Computed values

We ran PBEsol + harmonic transition-state theory on rescaled r2SCAN geometries and vibrations on P hopping between interstitial positions in MoN [Pnma] (parallel to [001], the direction of highest diffusivity, in 1 bar PH3 + 1 bar H2, treated as a dilute solid solution with no compound phases, at equilibrium P replaces one N and pushes it off its site) (remark: not checked against measurements; the defect's cell may have distorted, which slightly raises its energy; the small cell strains the interstitial, raising its energy; the small cell strains the saddle, raising its energy; one saddle of the network is mostly a move of host atoms, with an assumed prefactor; a lower path may have been missed; reaching this path from the most stable site may cost more) and found that its log₁₀ of the permeability Φ (atoms m⁻¹ s⁻¹) at 100 °C is -83.3, its log₁₀ of the permeability Φ (atoms m⁻¹ s⁻¹) at 400 °C is -36.0 and its log₁₀ of the permeability Φ (atoms m⁻¹ s⁻¹) at 800 °C is -14.0.
We ran ωB97M-V//r2SCAN+rVV10 with a CCSD(T) cluster correction on the reaction SiCl3* + H* → SiCl2* + HCl(g) (elimination from an adsorbed fragment; the group's Cl leaves with the other site's H, and its Si atom bonds to that site) at the two atoms of one dimer (Ge-SiCl3 and Ge-H) on otherwise H-covered Ge(001)-2×1 (2.56 nm² cell) (remark: not checked against measurements) and found that its reaction energy with products at infinite separation is 2.21 eV, its reaction energy to the adsorbed products, before desorption is 1.95 eV and its desorption energy of the gas-phase product is 0.26 eV.